DFT results

H2O4Te (space group No. 14) was studied in r²SCAN+D4, where its exfoliation energy equals 20.2 meV/Å². LiNO3 (space group No. 148) was studied in r²SCAN+rVV10, where its exfoliation energy equals 16.2 meV/Å². Within r²SCAN+rVV10, Pb2Mn5O12 (space group P-1) is found to have an exfoliation energy of 30.5 meV/Å² and an exfoliation energy without the dispersion term of 15.1 meV/Å². AlBiS3 (space group No. 8) was studied in r²SCAN+rVV10, where its exfoliation energy equals 29.1 meV/Å². As2Ge2Yb (space group No. 166) was studied in r²SCAN+D4, where its exfoliation energy equals 40.7 meV/Å² and its exfoliation energy without the dispersion term equals 28.1 meV/Å². Within r²SCAN+U+rVV10, CuGa2O12Se4 (space group No. 14) is found to have an exfoliation energy of 20.1 meV/Å². Bi2Ge2S5 (space group P-3m1) was studied in r²SCAN+rVV10, where its exfoliation energy equals 17.9 meV/Å² and its exfoliation energy without the dispersion term equals 2.7 meV/Å². Se2Ta5 (space group No. 139) was studied in r²SCAN+rVV10, where its exfoliation energy equals 33.8 meV/Å² and its exfoliation energy without the dispersion term equals 8 meV/Å².